Calculated properties

In0.1875Al0.8125As0.3125P0.6875–GaAs1−xPx (x = 0.1875) heterointerface on a (001) GaAs substrate by HSE06+SOC => conduction band discontinuity ΔE_c (positive if higher in the second layer) 0.147 eV, valence band discontinuity ΔE_v (positive if higher in the first layer) -0.675 eV, theoretical band gap E_g of the first layer 1.987 eV, theoretical band gap E_g of the second layer 1.459 eV
Si–Si1−xGex (x = 0.375) heterointerface on a (001) Si0.75Ge0.25 substrate by HSE06+SOC => conduction band discontinuity ΔE_c (positive if higher in the second layer) 0.284 eV, valence band discontinuity ΔE_v (positive if higher in the first layer) -0.269 eV, theoretical band gap E_g of the first layer 0.961 eV, theoretical band gap E_g of the second layer 0.976 eV